Calculated properties

| Compound | Functional | Remark | hop frequency per pathway in the easiest direction at 25 °C [s⁻¹] | hop frequency per pathway in the easiest direction at 100 °C [s⁻¹] | hop frequency per pathway in the easiest direction at 250 °C [s⁻¹] | hop frequency per pathway in the easiest direction at 400 °C [s⁻¹] |
|---|---|---|---|---|---|---|
| a single Mo adatom on Cu(100) with Zn in a quarter of its top layer | transition-state theory on PBEsol with r²SCAN+rVV10's prefactor | not checked against measurements; the added element's arrangement is assumed | 33 | 5100 | 1.6e+06 | 3.9e+07 |
| a single Ru adatom on Ru(0001) with Cr in a quarter of its top layer | transition-state theory on r²SCAN+rVV10 with PBEsol's prefactor | not checked against measurements; functionals disagree on its spin; the added element's arrangement is assumed | 1.5e+06 | 2.7e+07 | 7.3e+08 | 4.5e+09 |